Computed values

bare Co(0001) slab, surface Co atom (bonded to 9 Co, and to Cl of the adsorbate; level with the adsorbate-free surface's top heavy atom; one of 11 alike) beside reacted SnCl4 (split into Sn (on Co) and 4 × Cl (on Co)), adsorbed at an areal density of 1.19/nm² / r²SCAN on r²SCAN+rVV10 geometries (remark: other products may be lower) / ground-state partial charge on Co from Bader analysis: 0.16 e / atoms-in-molecules (AIM) charge on Co with the core vacancy present and its charge counted: 0.03 e / ground-state local spin moment of Co: 1.88 μ_B / m_spin at the Co site (core hole present): 0.54 μ_B / range (max − min) of Co 2p3/2 shifts over like atoms in the initial-state approximation: 0.07 eV